Simulation summary

formula  symmetry  system  functional  remark  result
Sb2Se2Te  R-3m  O substituting for Se, 1 in 14  r2SCAN+D3(BJ)  -  lattice constant a 4.099 Å; lattice constant c 29.54 Å; mean distance from the doped site to its 3 nearest neighbours 2.209 Å; change in volume per atom -0.443 %
MnBaS2O8  P321  neutral O vacancy (4-fold site), calculated in a cell of 36 atoms  r²SCAN  -  mean outward shift of the defect site's first shell of neighbours -0.170 Å; largest shift of a host atom 0.170 Å
Y5ScAl4  P4/mmm  (110) surface, 7.5 Å film  BEEF-vdW  doubtful: it includes the strain energy of another functional's geometry  surface energy 1.23 J/m²
GaInAs2  Amm2  (010) surface, 8.2 Å thin film  r²SCAN  -  density of states within about 0.2 eV of the Fermi level 0.335 states/eV per atom
molybdenum  -  -  AM05  -  density of states within about 0.4 eV of the Fermi level 0.633 states/eV per atom
AlRhY4  F-43m  Ag replacing Rh, substituted fraction x = 1/4  HSE  -  substitution energy 2.04 eV
NiCrCaP2  F222  -  WC  -  theoretical band gap 0.00 eV
W3VTa2  P4/mmm  -  GGA-PBEsol  -  volume 15.8 Å³ per atom